wurtzite ZnS (P63mc) by DFT-LDA → calculated lowest direct bandgap 2.123 eV; vs observed: band gap = 3.91 eV (2H, 2 K, gap at Gamma)
La4Y2O9 (C2/m, no. 12), biaxially strained by +1.6% in the (001) plane, cell otherwise fixed by DFT (PBE) → ⟨dNN⟩ 2.337 Å, shortest La–X distance (X in the first shell) 2.366 Å, maximum first-shell bond length around lanthanum 2.756 Å
SiSn (Cm, no. 8), ε_biax = +2% in the (100) plane by PET-OMAD-S (machine-learned potential) → energy relative to the unstrained structure 7.392 meV per atom, average of the two in-plane principal stresses (tension taken as positive) 2.149 GPa
Sc2PCl3 (P4/mmm, no. 123), ε_[110] = -1.5%, uniaxial by revPBE → mean atomic volume 23.4 A^3/atom